BiNaO₆Zr₂ [P4/mmm] by MACE-MPA-0+D3(BJ) (machine-learned potential) → E_form -2.63 eV/atom